{"compound": "hexagonal Cr1 Rh5(101̄0) surface", "space_group": "P6̄2m, #189", "system": "8.0 Å thick layer", "method": "optB88-vdW", "DOS within ~0.2 eV of EF [states/eV per atom]": 1.612}
{"compound": "tetragonal Al2 Cu2 Hf1 Pd2 Zr1", "space_group": "P4̄m2, #115", "system": "neutral Al on the Cu site, 32-atom simulation cell", "method": "PBEsol", "DOS within ~0.4 eV of EF [states/eV per atom]": 0.328}
{"compound": "Ba2LaAg5S6", "space_group": "C2/m", "system": "Te substituting for S (next to 5 Ag), 1 in 12", "method": "r²SCAN", "substitution energy [eV]": 0.60}
{"compound": "cubic lithium iodide(110) surface", "space_group": "Fm3̄m, #225", "system": "8.4 Å thick layer", "method": "r²SCAN", "theoretical Eg^dir [eV]": 4.484, "measured": "bulk LiI (Fm-3m): band gap 5.9 eV"}
{"compound": "trigonal Al2 As1 B1 P2", "space_group": "P3m1, #156", "system": "Si-for-Al substitution (site 4 of 4), 1 of 16 replaced", "method": "LDA", "remark": "doubtful: it includes the strain energy of another functional's geometry", "substitution energy [eV]": 1.00}
{"compound": "Ru2RhCo2Al5", "space_group": "P1", "system": "Pt substituting for Co (14-fold site), 1 in 6", "method": "r²SCAN", "a [Å]": 2.960, "unit-cell edge length b [Å]": 6.539, "lattice parameter c [Å]": 6.555, "mean distance between the dopant and its 14 nearest neighbours [Å]": 2.736, "relative change in volume per atom [%]": 1.371}
{"compound": "tetragonal Ge2 Nb1 Ti1 Y2", "space_group": "P4̄m2, #115", "system": "neutral missing Y atom, 24-atom simulation cell", "method": "LDA", "DOS within ~0.4 eV of EF [states/eV per atom]": 0.871}
{"compound": "trigonal Al3 Pt2", "space_group": "P3̄m1, #164", "method": "PBEsol", "theoretical VBM–CBM gap [eV]": 0.00}